[r²SCAN] amorphous Si0.9Ga0.1O1.42N0.35/4H-SiC heterojunction (remark: a learned potential made the glass): insulator density = 2.592 g/cm3, high-frequency dielectric constant of the insulator = 2.548
[r²SCAN] amorphous Zr0.8Sr0.2O1.8/GaN heterojunction (remark: a learned potential made the glass): insulator density = 4.972 g/cm3, high-frequency dielectric constant of the insulator = 4.020
[r²SCAN] amorphous Y0.9Ga0.1O1.5 on monolayer MoS2 (remark: a learned potential made the glass; this method failed its lab check): insulator density = 4.953 g/cm3, high-frequency dielectric constant of the insulator = 3.749
[r²SCAN] amorphous Si0.6Nb0.4O2.2/InP heterojunction (remark: a learned potential made the glass; this method failed its lab check): insulator density = 2.787 g/cm3, high-frequency dielectric constant of the insulator = 2.722
[r²SCAN] amorphous In0.6Si0.4O1.46N0.16 on 4H-SiC (remark: a learned potential made the glass): insulator density = 4.945 g/cm3
[r²SCAN] amorphous Zr0.6Al0.4O1.8 on GaN (remark: a learned potential made the glass): insulator density = 4.509 g/cm3, high-frequency dielectric constant of the insulator = 3.832
[r²SCAN] amorphous Al2Ti2O7/Si heterojunction (remark: a learned potential made the glass; this method failed its lab check): insulator density = 3.139 g/cm3, high-frequency dielectric constant of the insulator = 3.646
[r²SCAN] amorphous Al2Hf2O7/1L WSe2 heterojunction (remark: a learned potential made the glass; this method failed its lab check): insulator density = 6.537 g/cm3, high-frequency dielectric constant of the insulator = 3.517
[r²SCAN] amorphous Ge0.5Si0.5O1.22N0.52 on 4H-SiC (remark: a learned potential made the glass): insulator density = 3.251 g/cm3, high-frequency dielectric constant of the insulator = 2.852
[r²SCAN] amorphous Hf0.5Pr0.5O1.27N0.32 on GaN (remark: a learned potential made the glass): insulator density = 7.704 g/cm3, high-frequency dielectric constant of the insulator = 4.690
[r²SCAN] amorphous Ta2O5/1L MoSe2 heterojunction (remark: a learned potential made the glass; this method failed its lab check): insulator density = 6.855 g/cm3, high-frequency dielectric constant of the insulator = 3.909
[r²SCAN] amorphous TaO1.52N0.65/1L MoS2 heterojunction (remark: a learned potential made the glass; this method failed its lab check): insulator density = 7.720 g/cm3, high-frequency dielectric constant of the insulator = 5.346
[r²SCAN] amorphous Si0.9Zr0.1O2 on GaAs (remark: a learned potential made the glass; this method failed its lab check): insulator density = 2.468 g/cm3, high-frequency dielectric constant of the insulator = 2.275
[r²SCAN] amorphous Ba0.5La0.5O0.76N0.33/GaSb heterojunction (remark: a learned potential made the glass; this method failed its lab check): insulator density = 5.243 g/cm3
[r²SCAN] amorphous Al0.6Y0.4O1.5/GaAs heterojunction (remark: a learned potential made the glass; this method failed its lab check): insulator density = 3.874 g/cm3, high-frequency dielectric constant of the insulator = 3.138
[r²SCAN] amorphous Si0.6Mg0.4O1.16N0.29/1L MoS2 heterojunction (remark: a learned potential made the glass; this method failed its lab check): insulator density = 2.571 g/cm3, high-frequency dielectric constant of the insulator = 2.610